First-principles data

[r2SCAN+rVV10] slab of Si(111) whose top-layer atoms are each capped with one H, etch step (*Si)SiBr3 + HBr(g) → *SiH + SiBr4(g) (HBr breaking the last Si-Si back bond; once the site has reacted with 2 HBr), 1.15 nm² slab model (remark: may include the relief of strain in an etched pit): outward surface dipole change per cell from before to after the step, with any gas-phase product removed = 0.21 e Å